Crystal, Space group, System, Functional, Remark, Result
ScCu4Sn, No. 216, "Co_Cu, 1 in every 16 substituted", DFT-r2SCAN, -, density of states within about 0.4 eV of the Fermi level 0.455 states/eV per atom
ordered W0.875Mo0.125, No. 229, "neutral V_W (next to 8 W), 32-atom host supercell", SG4, -, density of states within about 0.4 eV of the Fermi level 0.482 states/eV per atom
cubic antiperovskite Ni3ZnN, -, "O_N, 1 in every 8 substituted", revTPSS, -, density of states within about 0.4 eV of the Fermi level 0.696 states/eV per atom
Co2Pt, No. 139, "neutral Pt_Co, 27-atom host supercell", DFT (LDA), -, density of states within about 0.4 eV of the Fermi level 1.157 states/eV per atom; spin polarisation near the Fermi level -34.59 %; net spin moment of the cell 31.2 μB; largest spin moment on one atom 1.699 μB
Cu9Zn2Ge, No. 123, "neutral V_Cu (site 2 of 4), 48-atom host supercell", DFT-HSE06, -, density of states within about 0.4 eV of the Fermi level 0.221 states/eV per atom
Co3AgCu2, No. 6, -, DFT-HSE06, -, density of states within about 0.4 eV of the Fermi level 0.288 states/eV per atom; spin polarisation near the Fermi level -16.27 %; largest spin moment on one atom 2.343 μB
YRhPt, No. 12, -, DFT-HSE06, -, density of states within about 0.4 eV of the Fermi level 0.601 states/eV per atom
Fe2RhPd, No. 123, "Li_Pd, 1 in every 8 substituted", DFT-HSE06, -, density of states within about 0.4 eV of the Fermi level 0.346 states/eV per atom; net spin moment of the cell 0.000 μB; largest spin moment on one atom 3.620 μB
L10 CoPt, No. 123, "Hf_Co, 1 in every 16 substituted", DFT-PBEsol, -, density of states within about 0.4 eV of the Fermi level 1.125 states/eV per atom; spin polarisation near the Fermi level -57.89 %; net spin moment of the cell 32.94 μB; largest spin moment on one atom 1.926 μB
ScCo4Sb2, P42/mnm, -, DFT-HSE06, -, density of states within about 0.4 eV of the Fermi level 0.286 states/eV per atom; spin polarisation near the Fermi level -44.62 %; largest spin moment on one atom 1.871 μB
Np2Pd2In, P4/mbm, "Cd substituting for In, 1 in 6", DFT-PBEsol, not the ground state, density of states within about 0.4 eV of the Fermi level 2.910 states/eV per atom; spin polarisation near the Fermi level 78.03 %; net spin moment of the cell 46.81 μB; largest spin moment on one atom 3.429 μB
U2Ir2Tl, P4/mbm, -, DFT-PBEsol, -, density of states within about 0.4 eV of the Fermi level 2.148 states/eV per atom; spin polarisation near the Fermi level 37.08 %; largest spin moment on one atom 0.788 μB